{"formula": "germanium (100)-(2×1) surface passivated with one OH and one H per dimer, OH groups in a line on one side of the dimer row", "case": "reaction O-H* + SiCl4 → O-SiCl3* + HCl (first ligand exchange), in-plane supercell area 1.28 nm²", "xc": "transition-state theory on ωB97M-V//r²SCAN+rVV10 with a CCSD(T) cluster correction", "remark": "r2SCAN+rVV10 missed its lab check on barriers; this method's largest rise lies between other states", "log10(k/s⁻¹) from the adsorbed state at 300 °C": 10.7, "log10(k/s⁻¹) from the adsorbed state at 400 °C": 11.1}
{"formula": "amorphous In-Ga mixed oxide with a molar In-to-Ga ratio of 3:1", "case": "In atom (bonded to 5 O; 3.84 Å from the defect) at an O vacancy (charge +2; the missing O was bonded to 2 In and 2 Ga; nearest metals Ga at 2.0 Å, Ga at 2.1 Å, In at 2.6 Å, In at 2.7 Å and In at 3.6 Å)", "xc": "r²SCAN", "remark": "not checked against measurements; a learned potential made the glass; without the cell's charged background, about 0.2 eV higher per unit of positive charge; with the core hole its sign may differ", "In 1s XPS binding energy shift (initial-state approximation) referenced to the mean of all In sites in the defect-free film [eV]": 0.21, "initial-state indium 1s core-electron binding energy minus that of the same atom without the defect [eV]": -0.05}
{"formula": "C", "sg": "Fd-3m", "case": "As on C's site next to interstitial C, in its lowest form at each charge", "xc": "r²SCAN", "remark": "the spin is unsure", "relaxation volume for q = +1, E_F at the VBM [Å³]": 21.6, "relaxation volume for q = +1, E_F at the CBM [Å³]": 22.4, "biaxial strain coefficient of the defect formation energy ((001) plane, tensile positive), lowest value over all orientations, charge state +1, Fermi energy at the valence-band edge [meV/%]": -1275, "maximum dE_f/dε over defect orientations for biaxial tensile strain in the (001) plane, q = +1, E_F at the VBM [meV/%]": -709, "rate of change of the formation energy with uniaxial-stress tensile strain along [110], q = +1, Fermi energy at the valence band edge, lowest value over orientations [meV/%]": -675, "max. dE_f/dε over orientations (uniaxial stress ∥ [110], tensile ε > 0, q = +1, E_F = E_VBM) [meV/%]": -325}
{"formula": "wurtzite GaN", "sg": "P63mc", "case": "F on N's site next to S on N's site, charge +1", "xc": "r²SCAN", "remark": "such values missed their lab check, which had only other elements", "defect-induced change in the 2p binding energy of one gallium atom 1.9 Å from the center of the defect (initial-state model, relative to the perfect crystal) [eV]": 0.56, "initial-state Ga 2p core-level binding energy shift relative to the pristine crystal, averaged over 3 atoms at 2.6 Å from the defect center (lower value of 2 inequivalent site types at that distance) [eV]": 0.82, "initial-state Ga 2p core-level binding energy shift relative to the pristine crystal for an atom 2.6 Å from the defect center (higher value of 2 inequivalent site types at that distance) [eV]": 0.92, "defect-induced change in the 2p binding energy of one gallium atom 3.1 Å from the center of the defect (initial-state model, relative to the perfect crystal) [eV]": 0.45, "defect-induced change in the 2p binding energy of one gallium atom 3.5 Å from the center of the defect (initial-state model, relative to the perfect crystal) [eV]": 0.25, "defect-induced change in the 2p binding energy of one gallium atom 3.7 Å from the center of the defect (initial-state model, relative to the perfect crystal) [eV]": 0.77}
{"formula": "a parallel bilayer of MoGe2N4 in AbBcBbA BcCaCcB stacking", "case": "sites lettered from the bottom, anions in capitals", "xc": "DFT-LDA", "remark": "not checked against measurements", "computed band gap [eV]": 0.82}
{"formula": "amorphous In-Ga mixed oxide with a molar In-to-Ga ratio of 2:1", "case": "In atom (neighbours O at 2.16, 2.19, 2.24, 2.24 and 2.29 Å; H at 1.89 Å; nearest metal In at 3.29 Å; 1.89 Å from the defect) at an O vacancy holding one H (charge +1; as H on metal; the missing O was bonded to 4 In; nearest metals In at 2.0 Å, In at 2.2 Å, In at 2.3 Å, In at 2.6 Å and In at 3.6 Å)", "xc": "r²SCAN", "remark": "such values missed their lab check, which had only other elements; a learned potential made the glass", "C_Q (e²qQ/h) of ¹¹⁵In [MHz]": 80, "electric-field-gradient (EFG) asymmetry η": 0.36}
{"formula": "bond-breaking step IrF6* → IrF5* + fluorine adatom on iridium (211) with a preadsorbed CH3 density of 6.4 nm⁻²", "case": "slab cell with a surface area of 1.09 nm²", "xc": "optB88-vdW//rev-vdW-DF2", "remark": "the same calculation in rev-vdW-DF2 missed its lab check on clean surfaces' barriers; it binds differently on the clean surface", "E_TS(covered) − E_TS(clean), both relative to the gas phase [eV]": 0.70}
{"formula": "Tl-doped Si3Ge (P-4m2, 6.25% of Ge sites substituted, 7.5×10²⁰ cm⁻³)", "case": "ordered alloy, periodic dopants in charge state q = 0, undoped lattice parameters from r2SCAN, w/o SOC", "xc": "r²SCAN", "remark": "not checked against measurements", "hole Fermi energy measured down from the top of the valence band [eV]": 0.255, "conduction band edge energy measured from the Fermi level [eV]": 0.659}
{"formula": "the gas-phase dissociation Hf(OMe)4(SMe2)⁺ → Hf(OMe)3(SMe2) + OCH3⁺ (rearranged)", "xc": "ωB97M-V//ωB97X-D3(BJ)", "remark": "not checked against measurements", "dissociation energy at 0 K [eV]": 4.39}
{"formula": "parallel bilayer MgCl2/PtSe2 with MgCl2 uppermost, stacking halfway between AbC AbC and AbC BcA (sites lettered from the bottom, anions in capitals)", "case": "site order bottom to top, uppercase = anion, coherently strained layers", "xc": "r²SCAN+rVV10", "remark": "not checked against measurements", "bilayer energy minus that of the AbC AbC stacking sequence [meV per unit cell]": 9.75, "interlayer distance between facing atomic planes [Å]": 3.325, "ΔV (top vacuum − bottom vacuum) [mV]": 145.3}
{"formula": "wet-chemical Ge-Si bond oxidation in SiGe (Ge(SiH3)2(OH)-SiH3 cluster) by aqueous H2O2 containing HF", "case": "3 extra explicit H2O, preassociated etchant at 1 mol/L, multistep oxidation", "xc": "ωB97M-V/SMD//B3LYP-D4", "remark": "this method missed its lab check", "electronic energy of the pre-reaction complex with respect to the separated reactants [kJ mol⁻¹]": -37.7, "ΔE_elec of TS1 (Si-F formation) vs. separated reactants [kJ mol⁻¹]": 7.9, "electronic energy of the first intermediate relative to the separated reactants (with the bond whole) [kJ/mol]": -24.5, "TS2 electronic energy (Ge-Si bond breaks, vs. free reactants) [kJ mol⁻¹]": -1.3, "electronic energy of the second intermediate relative to the separated reactants (with the bond broken and nothing in its place) [kJ/mol]": -36.1, "electronic energy of the third transition state relative to the separated reactants (Ge-O forms, O-O breaks and 3 H transfers) [kJ/mol]": 18.8}
{"formula": "single Bi adatom at a densely packed step edge of Ta(110)", "xc": "transition-state theory on PBEsol", "remark": "the same calculation in r2SCAN+rVV10 missed its lab check on barriers; the prefactor is assumed, and may be tenfold off", "step-down rate per path via exchange with a step-edge atom at 25 °C [s⁻¹]": 4.1e-05, "step-down rate per path via exchange with a step-edge atom at 100 °C [s⁻¹]": 0.084, "step-down rate per path via exchange with a step-edge atom at 250 °C [s⁻¹]": 490, "step-down rate per path via exchange with a step-edge atom at 400 °C [s⁻¹]": 60000}
{"formula": "the reaction Co(Me-amd)* + H* → Co* + HMe-amd* on Co/Si-terminated CoSi2(110)", "case": "HMe-amd: N,N'-dimethylacetamidine, Me-amd: N,N'-dimethylacetamidinate", "xc": "harmonic transition-state theory on RPBE//rev-vdW-DF2", "log10 of the forward rate constant in s⁻¹ at 200 °C, per site at unit coverages": 2.1, "log10 of the forward rate constant in s⁻¹ at 300 °C, per site at unit coverages": 4.1, "log10 of the forward rate constant in s⁻¹ at 400 °C, per site at unit coverages": 5.4, "300 °C reverse rate constant per site at unit coverages, log10(k/s⁻¹)": 3.8}
{"formula": "Zn2SnO4 (P4122) doped with 1.5×10^21 cm^-3 Mo on Sn sites (12.5% substitution)", "case": "neutral dopants arranged periodically, fixed undoped r2SCAN cell, without spin-orbit interaction", "xc": "HSE06 on r²SCAN geometries", "remark": "not checked against measurements; one dopant per cell can't show mixed charge states", "number of free carriers each dopant contributes to the host bands": 0.00}
{"formula": "interstitial H near the nitrided SiO2/4H-SiC(11-20) interface", "case": "d = 4.9 Å from interface 2 into a-SiO2, bonding: 1 O (q = +1), 1 Si (q = -1)", "xc": "HISS", "remark": "one site in one model; a metastable level in HSE06; the same calculation in HSE06 missed its lab check", "ε(+1/0) − E_VBM, 4H-SiC [eV]": 2.94}
{"formula": "β-Si3N4(0001) surface with 6.0 NH2 and 6.0 NH groups per nm²", "case": "N atom (in a molecule with no bond to the surface; bonded to 2 C and Zr; accepting an H bond from N; one of 4 alike) of intact adsorbed Zr(NMe2)4, coverage = 0.67/nm2", "xc": "HSE06 ΔSCF on r²SCAN+rVV10 geometries", "remark": "its lab check passed, but had no case like this", "N 1s core ionization energy (relative to the vacuum level of the surface with no adsorbate, calibrated using one experimental peak) [eV]": 402.20, "N 1s binding energy shift relative to the substrate peak [eV]": 1.76}
{"formula": "dmap adsorbed on Al/Ni-terminated NiAl(110) precovered with 5.3 Al(CH3) per nm²", "case": "0.94 nm² cell, dmap: 1-dimethylamino-2-propoxide", "xc": "rev-vdW-DF2", "remark": "an adsorbed state may be short-lived", "net QTAIM charge on the adsorbate [e]": -0.89, "adsorbate-induced work function change [eV]": -0.42, "highest-frequency harmonic mode of the adsorbate [1/cm]": 3037}
{"formula": "amorphous In-Ga-Zn oxide (In:Ga:Zn = 3:2:1)", "case": "metal with a share of the trapped electrons at an O vacancy holding one H (charge -1; with two electrons trapped on metals)", "xc": "r²SCAN", "remark": "such values missed their lab check, which had only other elements; a learned potential made the glass; most sites may ionize in a larger cell; some sites include a lasting rearrangement of the glass; most sites are probably less stable than at charge +1", "mean abs(C_Q) of ¹¹⁵In over 39 sites where the atom is In [MHz]": 249, "¹¹⁵In nuclear quadrupole coupling constant C_Q (absolute value, minimum over 39 indium sites) [MHz]": 129, "¹¹⁵In nuclear quadrupole coupling constant C_Q (absolute value, maximum over 39 indium sites) [MHz]": 422, "site-to-site variation in the absolute ¹¹⁵In quadrupole coupling constant C_Q (1σ, 39 indium sites) [MHz]": 80, "mean magnitude of the ¹¹⁵In quadrupolar coupling constant C_Q over the 10 sites coordinated by 3 O [MHz]": 321, "mean magnitude of the ¹¹⁵In quadrupolar coupling constant C_Q over the 14 sites coordinated by 4 O [MHz]": 242}
{"formula": "amorphous indium gallium zinc oxide with an atomic ratio of In:Ga:Zn = 1:1:2", "case": "Zn atom (bonded to 4 O; 3.48 Å from the defect) at interstitial H (charge -1; as a hydroxyl; nearest metals Zn at 2.2 Å, In at 2.4 Å, Zn at 2.4 Å, Zn at 2.7 Å and Zn at 3.0 Å)", "xc": "r²SCAN", "remark": "not checked against measurements; a learned potential made the glass; it may ionize in a larger cell; metals trap two of the electrons, and in HSE06 such forms are almost never as stable as charge +1; without the cell's charged background, about 0.2 eV higher per unit of positive charge; with the core hole its sign may differ", "Zn 1s XPS binding energy shift (initial-state approximation) referenced to the mean of all Zn sites in the defect-free film [eV]": -0.17, "initial-state zinc 1s core-electron binding energy minus that of the same atom without the defect [eV]": -0.01}
{"formula": "adsorbate-free α-Al2O3(1-102)", "case": "ordered monolayer of the alcohol C18H38O (R-OH → RO* + H*, R = octadecyl, H* on a surface anion), Γ = 4.11 molecules nm⁻², 1/cell", "xc": "optB88-vdW on rev-vdW-DF2 geometries", "remark": "not checked against measurements", "SAM formation energy per molecule vs the unfunctionalized surface and gas-phase precursor (negative if exothermic) [eV]": -4.00}
{"formula": "2H-AlN", "case": "Ti dopant on an Al site (Ti(Al)), charge state +1", "xc": "HSE06 (partly with r²SCAN force constants) + T-matrix", "remark": "not checked against measurements; the defect's scattering is probably a little low; a charged defect's resonance can depend on the cell's size", "lowest resonance frequency of phonon scattering from scattering phase shifts, sharp and broad resonances alike [THz]": 6.5}
{"formula": "monoclinic O2Zr", "sg": "P21/c", "case": "La dopant on a Zr site neighboring a N dopant on an O site (La(Zr)–N(O)), charge +1, spin 1/2, on the O site with 3 Zr at a mean 2.09 Å, about C1 symmetry, nucleus: O with 1 N at 1.38 Å and 3 Zr at 2.29 to 2.33 Å, 1.38 Å from the atom with the most spin", "xc": "PBEsol on HSE06 geometries", "isotropic ¹⁷O hyperfine constant A_iso [MHz]": -6.21, "¹⁷O dipolar hyperfine coupling T (A∥ = a_iso + 2T) [MHz]": -24.6, "¹⁷O C_Q [MHz]": -10.7, "site spin magnetisation (Voronoi-cell integration) [electrons]": 0.144}
{"formula": "Si dangling bond with three N back-bonds plus an added Br atom near the interface between SiO2 and Si3N4", "case": "6.8 angstroms inside the Si3N4 (amorphous) from interface 1", "xc": "HSE", "remark": "one site in one model", "total spin magnetic moment (q = +1) [Bohr magnetons]": 1, "nearest-neighbor distance of the Br atom, to Si, charge state +1 [Å]": 2.301, "IAO charge of the Br atom, charge state +1 [e]": -0.01, "largest atomic Hirshfeld spin population, on N, charge state +1 [Bohr magnetons]": 0.49}
{"formula": "SiH3N(CH3)2 adsorbed on the Si-terminated TaSi2(10-12) surface pre-covered by 7.9 Br nm⁻²", "case": "slab cell with a surface area of 1.53 nm²", "xc": "rev-vdW-DF2", "remark": "this method missed its lab check on clean surfaces; the surface itself rearranges; an adsorbed state may be short-lived; it may split as it lands; the layer has a lower arrangement that the search missed; may include a further rebuilding of the surface; it binds differently on the clean surface", "change in adsorption energy relative to the clean surface (positive = weaker binding) [eV]": 1.26}
{"formula": "silicon nitride wet-etch step in which water, aided by H3PO4, cleaves the Si-N bond of the model cluster Si(NH2)2F-NH2 in aqueous solution", "case": "explicit solvation by 3 further H2O, 1 mol dm⁻³ etchant, associative mechanism as an alternative to the lowest route found", "xc": "LC-ωPBE-D3(BJ)/SMD//B3LYP-D4", "remark": "this method missed its lab check; ωB97M-V's Si-N barriers are far below those from measured etch rates", "activation free energy at 25 °C (largest rise from the reactants or any earlier minimum) [kJ mol⁻¹]": 53.2}
{"formula": "alpha-quartz O2Si", "sg": "P3221", "case": "C dopant on an O site neighboring a missing O atom (C(O)–v(O)), total spin moment of 2 μB in the 0 charge state and 1 μB in the -1 charge state", "xc": "HISS", "remark": "the spin is unsure; such values missed their lab check", "lattice relaxation energy in charge state 0, starting from the relaxed structure of charge state -1 [eV]": 1.23, "Huang–Rhys factor on the q = 0 potential energy surface, starting from the q = -1 structure": 19, "effective vibrational energy ħΩ of the charge 0 state along the 0/-1 configuration coordinate [meV]": 55, "lattice relaxation energy in charge state -1, starting from the relaxed structure of charge state 0 [eV]": 1.24, "Huang–Rhys factor on the q = -1 potential energy surface, starting from the q = 0 structure": 18, "effective vibrational energy ħΩ of the charge -1 state along the 0/-1 configuration coordinate [meV]": 58}
{"formula": "ordered AlSb0.125As0.875", "sg": "F-43m", "case": "Zn interstitial (Zn(i)), ordered alloy", "xc": "HSE", "Zn–As nearest-neighbour bond length for charge +2 [Å]": 2.50, "Zn–Al nearest-neighbour bond length for charge +1 [Å]": 2.61, "Zn–Al nearest-neighbour bond length for charge 0 [Å]": 2.58}
{"formula": "water-induced Si–O bond scission in aqueous SiF3-OSiH3 (a molecular model of SiO2)", "case": "1 extra explicit H2O, pure water, associative mechanism", "xc": "LC-ωPBE-D3(BJ)/SMD//B3LYP-D4", "remark": "this method missed its lab check", "Gibbs free energy of the reactant complex relative to the separated reactants at 25 °C [kJ mol⁻¹]": 21.1, "Gibbs free energy of the first intermediate (adduct) relative to the separated reactants at 25 °C [kJ mol⁻¹]": 15.4, "ΔG‡ of TS2 (2 H transfers) measured from the separated reactants at 25 °C [kJ mol⁻¹]": 52.3, "Gibbs free energy change from the separated reactants to the second intermediate, an adduct, at 25 °C [kJ mol⁻¹]": 28.1, "Gibbs energy ΔG of the Si–O bond-breaking transition state TS3 at 25 °C referenced to infinitely separated reactants [kJ mol⁻¹]": 36.1, "Gibbs free energy of the product complex relative to the separated reactants at 25 °C [kJ mol⁻¹]": 25.2}
{"formula": "cyclo[C(CH3)(SiH2)CHCHCHCH] adsorbed on Si-terminated ZrSi2(021) (axes c < a < b)", "xc": "rev-vdW-DF2", "adsorbate C–Si bond length [Å]": 1.93, "largest Si-H bond length inside the adsorbate [Å]": 1.56}
{"formula": "amorphous Ga-Zn mixed oxide with a molar Ga-to-Zn ratio of 1:1", "case": "O atom (bonded to 2 Ga and 1 Zn; 2.79 Å from the defect) at an O vacancy with one H 4.0 Å away (charge -1; as H on metal; the missing O was bonded to 2 Ga and 2 Zn; the metals nearest to the vacant site are Ga at 1.3 Å, Zn at 1.8 Å, Zn at 2.1 Å, Zn at 3.2 Å and Zn at 3.4 Å)", "xc": "LAK on r²SCAN geometries", "remark": "such values missed their lab check; a learned potential made the glass; metals trap two of the electrons; the sign means little, as η is near 1", "oxygen-17 quadrupolar coupling C_Q [MHz]": 4.46}
{"formula": "entrance-channel complex of the gas-phase Al(OH)Cl2 + H2O → Al(OH)2Cl + HCl protolysis", "case": "spin-zero state", "xc": "PW6B95-D3(BJ)//ωB97X-D3(BJ)", "remark": "not checked against measurements", "relative enthalpy ΔH at 298 K (isolated reactants taken as zero) [kJ mol⁻¹]": -103.6}
{"formula": "interfacial N dangling bond backed by three Ga, with F added, in HfO2/GaN(0001)", "case": "depth 1.2 Å in the GaN, N-polar (000-1) face against HfO2, interface 2", "xc": "HSE", "remark": "one site in one model; the site was built around H, so may be tight; a lower structure may be missing; the passivant doesn't stay bonded at the defect; the defect moves or rebonds away from this site; its depth differs with its charge; not checked against measurements", "binding energy of F (positive for bound) referenced to the F interstitial 5.1 Å deep in GaN, E_F at midgap of GaN [eV]": 2.49, "ΔE_b (positive if bound) with respect to F_i 5.1 Å deep in the GaN, E_F = E_CBM(GaN) [eV]": 2.49}